Computed values

AlY4SiNO8 (space group P2_1/c), S substituting for N, 1 in every 4 substituted | WC | net spin magnetisation per cell 1 Bohr magnetons | largest local magnetic moment (spin contribution) 0.068 Bohr magnetons
wurtzite ZnS (space group P63mc), Pt substituting for Zn, 1 in 18 | r2SCAN | net spin magnetisation per cell 2 Bohr magnetons | largest local magnetic moment (spin contribution) 0.900 Bohr magnetons
Al2ZnO4 spinel (space group Fd-3m), Pt substituting for Al, 1 in every 8 substituted | PBEsol | net spin magnetisation per cell 1 Bohr magnetons | largest local magnetic moment (spin contribution) 0.507 Bohr magnetons
InGa2TeSe2 (space group P3m1), Bi substituting for Te (site 2 of 2), 1 in 8 | r2SCAN+D3(BJ) (remark: doubtful: the moment doesn't fit the electron count, so bands are partly filled on this k-mesh) | net spin magnetisation per cell 0.556 Bohr magnetons | largest local magnetic moment (spin contribution) 0.150 Bohr magnetons
FeAsO4 (space group P-1), neutral Li at an interstitial site, 36-atom supercell | PBEsol (remark: doubtful) | net spin magnetisation per cell 0.086 Bohr magnetons | largest local magnetic moment (spin contribution) 3.710 Bohr magnetons
beta-V2BaP4O14, F substituting for O (site 5 of 7), 1 in every 28 substituted | r2SCAN | net spin magnetisation per cell 9 Bohr magnetons | largest local magnetic moment (spin contribution) 1.990 Bohr magnetons
ZnY2O4 (space group C2/m), Ti substituting for Y (site 2 of 2), 1 in every 8 substituted | r2SCAN+D3(BJ)-ATM | net spin magnetisation per cell 1 Bohr magnetons | largest local magnetic moment (spin contribution) 0.069 Bohr magnetons
KScS2 (space group R-3m), P substituting for S, 1 in 14 | PBEsol (remark: doubtful: the moment doesn't fit the electron count, so bands are partly filled on this k-mesh) | net spin magnetisation per cell 0.556 Bohr magnetons | largest local magnetic moment (spin contribution) 0.215 Bohr magnetons